First-principles data

[PET-OMat, anharmonic (SCPH), static frequency at 300 K, on a structure that the potential relaxed and DFT didn't] AcI3 (space group P2_1/m, #11), temperature: 300: static frequency of the lowest optical mode at Γ at 300 K by SCPH in a learned potential = 8 cm⁻¹
[PET-MAD, anharmonic (SCPH), static frequency at 300 K, on a structure that the potential relaxed and DFT didn't] ordered Bi2Se2.5S0.5 (space group C2/m, #12), temperature: 300: static frequency of the lowest optical mode at Γ at 300 K by SCPH in a learned potential = 22 cm⁻¹